Calculated properties

With HSE06 ΔSCF on r2SCAN+rVV10 geometries, we obtain for an O atom (in OH; bonded to H, and to Si of the surface) of reacted H2O2 (split into 2 × OH (on Si)) on Si0.5Ge0.5(100)-(2×1), with one Cl on each dimer atom (coverage 0.82 per nm²) (remark: one random arrangement of the alloy; other products may be lower) a core-level O 1s binding energy (from the vacuum level of the adsorbate-free surface, calibrated to one measured line) of 537.86 eV.
Calculations on Sr on Mo's site in 3R-MoS2 (space group R3m) with r2SCAN+rVV10 with HSE06 band edges yield a zero phonon line (hole capture at charge -2) of 0.74 eV, a relaxation energy (hole capture at charge -2) of 0.05 eV and an emission width at 300 K (hole capture at charge -2) of 0.12 eV.
With PW6B95-D3(BJ)//ωB97X-D3(BJ), we obtain for the gas-phase ligand exchange Ta(CH3O)2(CH3)3 + Al(CH3)3 → Ta(CH3O)(CH3)4 + Al(CH3O)(CH3)2 (remark: not checked against measurements; the saddle lies below the separated products) an activation enthalpy at 298 K (from separated reactants, singlet path) of 10.9 kJ/mol.
With PBEsol + non-self-consistent spin-orbit coupling on rescaled r2SCAN geometries, we obtain for an isolated 1.12 nm thick (0001) slab of hexagonal Re (space group P6₃/mmc) (5-monolayer film, J ∥ [1-100], 300 K) (remark: not checked against measurements) a ballistic conductance per width of 17.3 G₀/nm, a ballistic conductance per cross-sectional area of 1.21 ×10¹⁵ S/m², a ratio to the bulk's ballistic conductance per area of 1.24 and a ratio to the bulk's conductivity (at the same constant relaxation time) of 1.35.
With binary-encounter-Bethe (BEB) theory on Hartree-Fock orbitals with an ωB97M-V threshold, we obtain for gaseous B(NCO)3 (name: tris(isocyanato)borane) (remark: this method missed its lab check) a peak total electron-impact ionization cross section of 12.9 Å².
With ωB97X-D3(BJ), we obtain for the gas-phase protolysis Sc(Me-amd)Cp2 + HCOOH → Sc(HCOO)Cp2 + HMe-amd (HMe-amd: N,N'-dimethylacetamidine, Me-amd: N,N'-dimethylacetamidinate) a reaction entropy at 298 K and 1 bar of -0.2 J/(mol K) and a zero-point contribution to the reaction enthalpy of 4.7 kJ/mol.
Calculations on an O atom (neighbours In at 2.10 Å (which has 5 O), In at 2.12 Å (5 O), In at 2.16 Å (6 O)) in amorphous In-Ga-Zn oxide (In:Ga:Zn = 3:1:1) (defect-free, quenched sample 8, 1 eV broadening, energy scale calibrated to ZnO's measured peak) with r2SCAN with a full core hole (remark: such values missed their lab check; a learned potential made the glass) yield an onset of the O K-edge absorption (where the cross-section reaches 0.25 Mb) of 530.76 eV, a centroid of the O K-edge absorption (over 528 to 548 eV) of 538.31 eV, a peak energy of the O K-edge absorption (1st of 5 peaks) of 532.7 eV, a peak energy of the O K-edge absorption (2nd of 5 peaks) of 536.4 eV, a peak energy of the O K-edge absorption (3rd of 5 peaks) of 538.4 eV and a peak energy of the O K-edge absorption (4th of 5 peaks) of 539.8 eV.
Calculations on [Hf(C₄H₄O₄)(OH)₂(H₂O)₂](aq) (octahedral, singlet, ligand bound by 2 carboxyl O; ligand, in any protonation state: succinate) with B3LYP-D4/C-PCM with 12 explicit outer waters yield a mean bond length from Hf to the ligand's carboxyl O of 2.111 Å, a mean bond length from Hf to hydroxide of 2.006 Å, a mean bond length from Hf to water of 2.226 Å, a number of hydrogen bonds donated to the outer waters of 6 and a number of hydrogen bonds accepted from the outer waters of 5.
With rev-vdW-DF2, we obtain for the reaction AlF₂I* → AlFI* + F* on Al-terminated D023-ZrAl₃(110) a Al-F distance in the transition state (breaking bond) of 3.14 Å, a magnitude of the transition state's imaginary frequency (rigid slab) of 70 cm-1, a net Bader charge on the adsorbate in the transition state of -1.59 e and a zero-point correction to the forward barrier of -0.02 eV.
With r²SCAN, we obtain for an In atom (bonded to 6 O; to 5 O without the defect; 3.21 Å from the defect) at an O vacancy (charge +2; the missing O was bonded to 2 In and 1 Zn; nearest metals Zn at 2.3 Å, In at 2.5 Å, In at 2.9 Å, Zn at 3.2 Å and In at 3.2 Å) in amorphous ternary oxide containing indium and zinc in a mole ratio of 5 to 1 (remark: not checked against measurements; a learned potential made the glass; without the cell's charged background, about 0.2 eV higher per unit of positive charge; with the core hole its sign may differ) an initial-state In 1s binding-energy shift (relative to its element's mean in the defect-free film) of 0.35 eV and an initial-state In 1s binding-energy shift (relative to the same atom without the defect) of -0.06 eV.
With rev-vdW-DF2, we obtain for adsorbed Si₂H₆ on a CoSi(100) surface terminated by cobalt and silicon and already carrying 2.6 acetylacetonate ligands per square nanometer (1.56 nm² cell, acac: acetylacetonate) (remark: the surface itself rearranges; the layer rearranges into a higher form than its reference, and a lower one may exist; it may split as it lands) a shortest bond from adsorbate Si to surface Co of 2.25 Å, a shortest bond from adsorbate Si to surface Si of 2.64 Å, a shortest bond from adsorbate H to surface Si of 1.82 Å, a shortest bond from adsorbate H to surface Co of 1.51 Å, a longest Si-H bond length within the adsorbate of 1.86 Å and a Si-Si bond length within the adsorbate of 2.40 Å.
Calculations on a defect pair of a scandium dopant on a silicon site and a titanium dopant on a silicon site (ScSi–TiSi) in 4H-CSi (space group P6₃mc) (4H polytype, charge 0, spin 1/2, on the quasi-cubic site of Si and the quasi-cubic site of Si, about C1 symmetry, nucleus: C with 4 Si at 1.90 to 1.93 Å, 3.19 Å from the atom with the most spin) with r2SCAN on HSE06 geometries yield a net spin on the atom (in its Voronoi cell) of 0.030 electrons.
Calculations on a Ga atom (bonded to 4 O; 2.81 Å from the defect) at interstitial H (charge +1; as a hydroxyl; nearest metals In at 2.4 Å, In at 2.6 Å, In at 2.7 Å, Ga at 2.8 Å and Ga at 2.8 Å) in amorphous In-Ga-Zn oxide (In:Ga:Zn = 4:1:1) with r²SCAN (remark: not checked against measurements; a learned potential made the glass; includes a lasting rearrangement of the glass; without the cell's charged background, about 0.2 eV higher per unit of positive charge; with the core hole its sign may differ) yield an initial-state Ga 1s binding-energy shift (relative to its element's mean in the defect-free film) of -0.01 eV and an initial-state Ga 1s binding-energy shift (relative to the same atom without the defect) of -0.09 eV.
With PBEsol ΔSCF on r2SCAN+rVV10 geometries, we obtain for a surface Cu atom (bonded to H and 9 Cu, and to Al of the adsorbate; 0.1 Å above the adsorbate-free surface's top heavy atom) beside the adsorbed product of the step AlHMe2 → AlMe2* + H* on clean Cu(111) surface (adsorbed at an areal density of 1.14/nm²) (remark: its lab check passed, but had no case like this; the product may have lower forms) a core-level Cu 2p3/2 binding energy (from the Fermi level, calibrated to one measured line) of 933.02 eV and a core-level Cu 2p3/2 binding-energy shift (relative to the substrate's own line) of 0.21 eV.
With HSE06, we obtain for a defect pair of a boron dopant on a magnesium site and a sodium dopant on a magnesium site (BMg–NaMg) in rocksalt MgO (minimum-energy configuration at every charge state) (remark: not checked against measurements) a relaxation volume (charge -1, Fermi level at the valence band top) of 7.2 Å³ and a relaxation volume (charge -1, Fermi level at the conduction band bottom) of -3.2 Å³.
Calculations on a calcium dopant on a lithium site (CaLi) in LiNbO3-type LiO₃Ta with r2SCAN with HSE06 band edges (remark: a further charge may be stable; this method missed its lab check) yield a highest stable charge of 1 e and a lowest stable charge of 0.00 e.
Calculations on a defect pair of a silicon dopant on a boron site and a boron monovacancy (SiB–VB) in c-BN (charge -2, Cs symmetry, atom: the defect's Si, with 4 N as neighbours) with r²SCAN yield an on-site force constant (stiffest axis, with all other atoms held) of 63.8 eV/Å², an on-site force constant (middle axis, with all other atoms held) of 47.5 eV/Å² and an on-site force constant (softest axis, with all other atoms held) of 34.7 eV/Å².
Calculations on a lithium dopant on a zirconium site (LiZr) in zircon (O₄SiZr) with r2SCAN with HSE06 band edges (remark: a further charge may be stable) yield a lowest stable charge of -3 e.
Calculations on an O atom (bonded to 3 Ga; 3.18 Å from the defect) at interstitial H (charge -1; as H on metal; nearest metals Ga at 1.5 Å, In at 2.5 Å, Ga at 2.8 Å, Ga at 2.9 Å and Ga at 3.2 Å) in amorphous ternary oxide containing indium and gallium in a mole ratio of 1 to 5 with r²SCAN (remark: not checked against measurements; a learned potential made the glass; usually not the lowest form at this charge; without the cell's charged background, about 0.2 eV higher per unit of positive charge; with the core hole its sign may differ) yield an initial-state O 1s binding-energy shift (relative to its element's mean in the defect-free film) of 0.21 eV and an initial-state O 1s binding-energy shift (relative to the same atom without the defect) of -0.16 eV.
Calculations on a defect pair of a niobium dopant on a hafnium site and an oxygen interstitial (Nb_Hf–Oᵢ) in monoclinic HfO₂ (space group P2₁/c) (charge -2, spin 1/2, about C1 symmetry, nucleus: Nb with 8 O at 2.03 to 2.37 Å, part of the defect and with the most spin) with HSE06 (remark: transition-metal guests' couplings missed their lab check; much of the isotropic part may be the PAW potential's error; the PAW potential put a test molecule's isotropic part far off; the orbital term is left out, and may be large) yield an isotropic ⁹³Nb hyperfine coupling a of -251 MHz.
With HSE06, we obtain for a Ge vacancy near the interface of SiO2 on Si0.75Ge0.25(110) strained to Si (6.8 Å into the Si0.75Ge0.25 from interface 1, at a site bonded to 1 Ge + 3 Si) (remark: one site in one model; the defect moves or rebonds away from this site; this method missed its lab check) an isotropic Si-29 hyperfine coupling of the atom with the most spin (charge state -3) of -448.8 MHz.
With r²SCAN, we obtain for Al3Sc (space group Pm-3m) (L12 structure, in compression along [110], other stresses relaxed) a transverse strain (along [001], at 12% compressive strain) of 2.1 %, a transverse strain (along [001], at 14% compressive strain) of 2.5 % and a transverse strain (along [001], at 16% compressive strain) of 2.8 %.
Calculations on the removal of one surface atom as AlF3(g) on fluorine-modified α-Al₂O₃(1-102) (6.6 O/nm² of the bare surface replaced, each by 2 F) (lateral cell area of 1.22 nm²) with r2SCAN+rVV10 (remark: not checked against measurements; a rebuilt layer, which a real surface needn't reach; an upper bound) yield a removal energy (at the easiest site found, with any ligands taken from the surface) of 4.37 eV.
Calculations on an O atom (bonded to 3 In; 2.66 Å from the defect) at an O vacancy (charge 0; the missing O was bonded to 3 In and 1 Zn; nearest metals In at 2.1 Å, In at 2.1 Å, Zn at 2.6 Å, In at 2.9 Å and Zn at 3.7 Å) in amorphous In-Ga-Zn oxide (In:Ga:Zn = 10:1:1) with r²SCAN (remark: not checked against measurements; a learned potential made the glass; with the core hole its sign may differ) yield an initial-state O 1s binding-energy shift (relative to its element's mean in the defect-free film) of -0.06 eV and an initial-state O 1s binding-energy shift (relative to the same atom without the defect) of 0.21 eV.